Calculated properties

[r2SCAN] TiSi2 (Fddd), Y on Ti's site: net Bader charge of yttrium = 1.36 e, local magnetic moment on Y = 0 Bohr magnetons, Ω_rel = 16.4 Å^3, nearest Y–Si separation = 2.68 Å, nearest Y–Ti separation = 3.21 Å
[HSE06] wurtzite gallium nitride (P63mc), pair made of scandium replacing gallium and a gallium vacancy defect, charge -1, spin 1, about Cs symmetry, nucleus: Ga with 4 N at 1.92 to 1.96 Å, 1.92 Å from the atom with the most spin, mean of 2 alike (remark: the isotropic part lacks core polarization): gallium-69 hyperfine parameter along the principal axis of weakest coupling = -50.3 MHz, middle principal value of A(⁶⁹Ga) by magnitude = -51.4 MHz, gallium-69 hyperfine parameter along the principal axis of strongest coupling = -51.7 MHz